Calculated properties

Compound	Symmetry	Functional	Voigt–Reuss–Hill shear modulus [GPa]	E_Hill [GPa]	c11 [GPa]	c12 [GPa]	c44 [GPa]	Poisson's ratio (Voigt–Reuss–Hill average)
AgS	F-43m, #216	PET-MAD-S 1.6 (machine-learned potential)	6.95	20.17	71.87	67.33	14.04	0.451